scalar-relativistic PBE0 predicts that a single gas-phase pair of neutral He and Na atoms (lowest state found, E(AB) − E(A) − E(B)) (remark: not checked against measurements) has a two-body interaction energy at 2 Å separation of 0.323 eV, a two-body interaction energy at 2.2 Å separation of 0.223 eV, a two-body interaction energy at 2.4 Å separation of 0.162 eV, a two-body interaction energy at 2.6 Å separation of 0.119 eV, a two-body interaction energy at 2.8 Å separation of 0.086 eV and a two-body interaction energy at 3 Å separation of 0.062 eV.
scalar-relativistic Hartree-Fock predicts that an isolated pair of neutral Ge and Rb atoms (lowest electronic state found, relative to the separate atoms) (remark: not checked against measurements) has a two-body interaction energy at 1.3 Å separation of 48.48 eV, a two-body interaction energy at 1.4 Å separation of 33.94 eV, a two-body interaction energy at 1.5 Å separation of 24.01 eV, a two-body interaction energy at 1.6 Å separation of 17.21 eV, a two-body interaction energy at 1.8 Å separation of 9.214 eV and a two-body interaction energy at 2 Å separation of 5.178 eV.
scalar-relativistic MP2 gives a single gas-phase pair of neutral Au and Hg atoms (lowest state found, E(AB) − E(A) − E(B)) (remark: not checked against measurements) a two-body interaction energy at 0.45 Å separation of 8235.8 eV, a two-body interaction energy at 0.9 Å separation of 605.1 eV, a two-body interaction energy at 1 Å separation of 381.4 eV, a two-body interaction energy at 1.1 Å separation of 246.7 eV, a two-body interaction energy at 1.3 Å separation of 105.2 eV and a two-body interaction energy at 1.4 Å separation of 69.06 eV.
scalar-relativistic LDA gives a single gas-phase pair of neutral H and Ag atoms (lowest state found, E(AB) − E(A) − E(B)) (remark: not checked against measurements) a two-body interaction energy at 1.2 Å separation of -1.070 eV and a two-body interaction energy at 1.3 Å separation of -2.093 eV.
scalar-relativistic PBE0 gives an isolated pair of neutral As and Tc atoms (lowest electronic state found, relative to the separate atoms) (remark: not checked against measurements) a two-body interaction energy at 0.7 Å separation of 653.1 eV, a two-body interaction energy at 0.8 Å separation of 398.5 eV, a two-body interaction energy at 0.9 Å separation of 251.9 eV, a two-body interaction energy at 1 Å separation of 160.8 eV, a two-body interaction energy at 1.1 Å separation of 102.6 eV and a two-body interaction energy at 1.2 Å separation of 64.89 eV.
scalar-relativistic PBE0 gives a single gas-phase pair of neutral Ag and Ir atoms (lowest state found, E(AB) − E(A) − E(B)) (remark: not checked against measurements) a two-body interaction energy at 0.4 Å separation of 8054.6 eV, a two-body interaction energy at 0.45 Å separation of 5577.7 eV, a two-body interaction energy at 0.5 Å separation of 3973.4 eV, a two-body interaction energy at 0.6 Å separation of 2169.4 eV, a two-body interaction energy at 0.7 Å separation of 1243.3 eV and a two-body interaction energy at 0.8 Å separation of 724.5 eV.
scalar-relativistic LDA predicts that a single gas-phase pair of neutral Br and Os atoms (lowest state found, E(AB) − E(A) − E(B)) (remark: not checked against measurements; lacks spin-orbit coupling, which matters here) has a two-body interaction energy at 1.8 Å separation of -0.080 eV, a two-body interaction energy at 2 Å separation of -3.269 eV and a two-body interaction energy at 2.2 Å separation of -4.024 eV.
scalar-relativistic LDA predicts that a free pair of neutral zirconium atoms (lowest state found, E(AB) − E(A) − E(B)) (remark: not checked against measurements) has a two-body interaction energy at 1.4 Å separation of 26.46 eV, a two-body interaction energy at 1.5 Å separation of 14.05 eV, a two-body interaction energy at 1.6 Å separation of 6.094 eV, a two-body interaction energy at 1.8 Å separation of -1.796 eV, a two-body interaction energy at 2 Å separation of -4.441 eV and a two-body interaction energy at 2.2 Å separation of -5.003 eV.
scalar-relativistic CCSD(T) predicts that a single gas-phase pair of neutral Tc and I atoms (lowest state found, E(AB) − E(A) − E(B)) (remark: not checked against measurements; less sure, as one determinant describes the pair poorly) has a two-body interaction energy at 2.4 Å separation of -2.212 eV.
scalar-relativistic MP2 predicts that an isolated pair of neutral S and Ge atoms (lowest electronic state found, relative to the separate atoms) (remark: not checked against measurements) has a two-body interaction energy at 0.2 Å separation of 9650.3 eV, a two-body interaction energy at 0.25 Å separation of 5995.9 eV, a two-body interaction energy at 0.3 Å separation of 3871.0 eV, a two-body interaction energy at 0.35 Å separation of 2614.7 eV, a two-body interaction energy at 0.4 Å separation of 1844.8 eV and a two-body interaction energy at 0.45 Å separation of 1351.8 eV.
scalar-relativistic r2SCAN gives a single gas-phase pair of neutral Be and Sc atoms (lowest state found, E(AB) − E(A) − E(B)) (remark: not checked against measurements) a two-body interaction energy at 0.3 Å separation of 864.5 eV, a two-body interaction energy at 0.35 Å separation of 597.5 eV, a two-body interaction energy at 0.4 Å separation of 427.6 eV, a two-body interaction energy at 0.45 Å separation of 316.7 eV, a two-body interaction energy at 0.5 Å separation of 242.1 eV and a two-body interaction energy at 0.6 Å separation of 150.7 eV.
scalar-relativistic CCSD(T) gives a single gas-phase pair of neutral Na and Rh atoms (lowest state found, E(AB) − E(A) − E(B)) (remark: not checked against measurements) a two-body interaction energy at 1.3 Å separation of 19.98 eV, a two-body interaction energy at 1.4 Å separation of 12.59 eV, a two-body interaction energy at 1.5 Å separation of 8.069 eV, a two-body interaction energy at 1.6 Å separation of 5.349 eV, a two-body interaction energy at 1.8 Å separation of 1.892 eV and a two-body interaction energy at 2 Å separation of 0.190 eV.
scalar-relativistic Hartree-Fock gives a single gas-phase pair of neutral Na and Xe atoms (lowest state found, E(AB) − E(A) − E(B)) (remark: not checked against measurements) a two-body interaction energy at 1.2 Å separation of 52.56 eV, a two-body interaction energy at 1.3 Å separation of 38.20 eV, a two-body interaction energy at 1.4 Å separation of 28.29 eV, a two-body interaction energy at 1.5 Å separation of 21.07 eV, a two-body interaction energy at 1.6 Å separation of 15.67 eV and a two-body interaction energy at 1.8 Å separation of 8.543 eV.
scalar-relativistic ωB97M-V predicts that a single gas-phase pair of neutral Sc and Hg atoms (lowest state found, E(AB) − E(A) − E(B)) (remark: not checked against measurements) has a two-body interaction energy at 0.7 Å separation of 731.0 eV, a two-body interaction energy at 0.8 Å separation of 434.4 eV, a two-body interaction energy at 0.9 Å separation of 268.6 eV, a two-body interaction energy at 1 Å separation of 171.8 eV, a two-body interaction energy at 1.1 Å separation of 112.5 eV and a two-body interaction energy at 1.2 Å separation of 74.95 eV.
scalar-relativistic Hartree-Fock gives a single gas-phase pair of neutral Kr and W atoms (lowest state found, E(AB) − E(A) − E(B)) (remark: not checked against measurements; lacks spin-orbit coupling, which matters here) a two-body interaction energy at 3 Å separation of 0.394 eV and a two-body interaction energy at 3.25 Å separation of 0.232 eV.
scalar-relativistic LDA predicts that a single gas-phase pair of neutral Y and Cd atoms (lowest state found, E(AB) − E(A) − E(B)) (remark: not checked against measurements) has a two-body interaction energy at 2.2 Å separation of 1.676 eV, a two-body interaction energy at 2.4 Å separation of 0.487 eV, a two-body interaction energy at 2.6 Å separation of -0.102 eV, a two-body interaction energy at 2.8 Å separation of -0.423 eV and a two-body interaction energy at 3 Å separation of -0.533 eV.
scalar-relativistic LDA gives a single gas-phase pair of neutral Ni and Tl atoms (lowest state found, E(AB) − E(A) − E(B)) (remark: not checked against measurements) a two-body interaction energy at 0.8 Å separation of 474.5 eV and a two-body interaction energy at 0.9 Å separation of 290.4 eV.
scalar-relativistic LDA gives a single gas-phase pair of neutral P and Tl atoms (lowest state found, E(AB) − E(A) − E(B)) (remark: not checked against measurements) a two-body interaction energy at 0.25 Å separation of 11200.6 eV, a two-body interaction energy at 0.3 Å separation of 7184.2 eV, a two-body interaction energy at 0.35 Å separation of 4846.2 eV, a two-body interaction energy at 0.4 Å separation of 3377.9 eV, a two-body interaction energy at 0.45 Å separation of 2404.0 eV and a two-body interaction energy at 0.5 Å separation of 1747.5 eV.
scalar-relativistic MP2 gives a single gas-phase pair of neutral S and Co atoms (lowest state found, E(AB) − E(A) − E(B)) (remark: not checked against measurements) a two-body interaction energy at 0.6 Å separation of 482.7 eV, a two-body interaction energy at 0.7 Å separation of 273.3 eV, a two-body interaction energy at 0.8 Å separation of 151.7 eV, a two-body interaction energy at 0.9 Å separation of 86.78 eV, a two-body interaction energy at 1 Å separation of 51.18 eV and a two-body interaction energy at 1.1 Å separation of 30.45 eV.
scalar-relativistic MP2 gives a single gas-phase pair of neutral Be and B atoms (lowest state found, E(AB) − E(A) − E(B)) (remark: not checked against measurements) a two-body interaction energy at 1.2 Å separation of 3.832 eV, a two-body interaction energy at 1.3 Å separation of 1.791 eV, a two-body interaction energy at 1.4 Å separation of 0.527 eV and a two-body interaction energy at 1.5 Å separation of -0.188 eV.
scalar-relativistic MP2 gives a single gas-phase pair of neutral Si and P atoms (lowest state found, E(AB) − E(A) − E(B)) (remark: not checked against measurements) a two-body interaction energy at 0.125 Å separation of 10666.8 eV, a two-body interaction energy at 0.15 Å separation of 7831.3 eV, a two-body interaction energy at 0.2 Å separation of 4565.3 eV, a two-body interaction energy at 0.25 Å separation of 2868.0 eV, a two-body interaction energy at 0.3 Å separation of 1924.5 eV and a two-body interaction energy at 0.35 Å separation of 1370.5 eV.
scalar-relativistic ωB97M-V gives a single gas-phase pair of neutral Mn and Sr atoms (lowest state found, E(AB) − E(A) − E(B)) (remark: not checked against measurements) a two-body interaction energy at 0.25 Å separation of 9805.1 eV, a two-body interaction energy at 0.3 Å separation of 6501.9 eV, a two-body interaction energy at 0.35 Å separation of 4349.3 eV, a two-body interaction energy at 0.4 Å separation of 2989.6 eV, a two-body interaction energy at 0.45 Å separation of 2139.3 eV and a two-body interaction energy at 0.5 Å separation of 1573.4 eV.
scalar-relativistic MP2 gives an isolated pair of neutral Cu and Pt atoms (lowest electronic state found, relative to the separate atoms) (remark: not checked against measurements; lacks spin-orbit coupling, which matters here) a two-body interaction energy at 2 Å separation of -1.723 eV and a two-body interaction energy at 2.2 Å separation of -2.553 eV.
scalar-relativistic ωB97M-V gives a single gas-phase pair of neutral Na and Ge atoms (lowest state found, E(AB) − E(A) − E(B)) (remark: not checked against measurements) a two-body interaction energy at 1.6 Å separation of 5.902 eV, a two-body interaction energy at 1.8 Å separation of 2.500 eV, a two-body interaction energy at 2 Å separation of 0.562 eV, a two-body interaction energy at 2.2 Å separation of -0.480 eV and a two-body interaction energy at 2.4 Å separation of -0.983 eV.